With hybrid DFT (HSE06), we obtain for a neutral Mo-on-Ag antisite defect (Mo_Ag) in Mo₅RuAgAl in Pmm2, No. 25 (simulation box of 32 atoms) (remark: doubtful: the average over energy may be far from the value at the Fermi level itself, and can even change the other way) a density of states within about 0.4 eV of the Fermi level of 0.496 states/eV per atom.
Calculations on substitutional Ge on the Ga site (Ge_Ga) in Ti₄GaN₂ in Cmcm, No. 63 (1/6 substitution) with DFT (PBEsol) yield a density of states within about 0.4 eV of the Fermi level of 0.462 states/eV per atom.
With DFT (r2SCAN), we obtain for Hf₃Sb in P1, No. 1 a density of states within about 0.4 eV of the Fermi level of 0.612 states/eV per atom.
With MN15-L, we obtain for a neutral Sr vacancy (V_Sr) in SrAg₆As₂ in P4/mmm, No. 123 (simulation box of 36 atoms) a density of states within about 0.4 eV of the Fermi level of 0.333 states/eV per atom.
Calculations on a neutral Pd vacancy in SrPdZnGa in R3m (32-atom cell) with WC yield a density of states within about 0.4 eV of the Fermi level of 0.493 states/eV per atom.
With HSE12s, we obtain for a neutral H interstitial in WPd4 in R-3m (35-atom cell) a density of states within about 0.4 eV of the Fermi level of 0.761 states/eV per atom.
With HSE12s, we obtain for pentatitanium trisilicide in P6₃/mcm, No. 193 a density of states within about 0.4 eV of the Fermi level of 0.443 states/eV per atom.
Calculations on substitutional Hf on the La site (Hf_La) in LaNi₄Si in Cmmm, No. 65 (1/6 substitution) with HISS yield a density of states within about 0.4 eV of the Fermi level of 0.383 states/eV per atom.
With DFT (LDA), we obtain for Cr3Si-type triniobium aluminide a density of states within about 0.4 eV of the Fermi level of 1.262 states/eV per atom.
Calculations on Ti₂CoCu₃Al₂ in Pm, No. 6 with r2SCAN-L yield a density of states within about 0.4 eV of the Fermi level of 0.688 states/eV per atom.
With MGGAC, we obtain for a neutral In vacancy (V_In) (4-fold site) in ordered In₁.₅Ga₁.₅S₄ in Imm2, No. 44 (simulation box of 28 atoms) a density of states within about 0.4 eV of the Fermi level of 0.105 states/eV per atom.
Calculations on substitutional Sb on the P site (Sb_P) (next to 3 Ru and 6 Zr) in zirconium ruthenium phosphide in P31m, No. 157 (1/9 substitution) with DFT (r2SCAN) (remark: doubtful: the average over energy may be far from the value at the Fermi level itself, and can even change the other way) yield a density of states within about 0.4 eV of the Fermi level of 0.468 states/eV per atom.